Simulation summary

r2SCAN run on B4Ni2Sc (#71) finished: Fermi-level DOS projected onto Sc 3d orbitals (per eV per Sc atom) = 0.57, Fermi-level DOS projected onto Ni 3d orbitals (per eV per Ni atom) = 0.82, Fermi-level DOS projected onto B 2p orbitals (per eV per B atom) = 0.27
r2SCAN run on CuSn (Pnma) finished: Fermi-level DOS projected onto Cu 3d orbitals (per eV per Cu atom) = 0.079, Fermi-level DOS projected onto Sn 5s orbitals (per eV per Sn atom) = 0.084, Fermi-level DOS projected onto Sn 5p orbitals (per eV per Sn atom) = 0.35
r2SCAN run on Cu8Y3Zn (#160) finished: Fermi-level DOS projected onto Y 4d orbitals (per eV per Y atom) = 1.16, Fermi-level DOS projected onto Cu 3d orbitals (per eV per Cu atom) = 0.17, Fermi-level DOS projected onto Zn 3d orbitals (per eV per Zn atom) = 0.008
r2SCAN run on Bi2LaO6 (#162) finished: Fermi-level DOS projected onto La 5d orbitals (per eV per La atom) = 0.23, Fermi-level DOS projected onto La 4f orbitals (per eV per La atom) = 0.071, Fermi-level DOS projected onto Bi 6s orbitals (per eV per Bi atom) = 0.52, Fermi-level DOS projected onto Bi 6p orbitals (per eV per Bi atom) = 0.005, Fermi-level DOS projected onto O 2p orbitals (per eV per O atom) = 0.35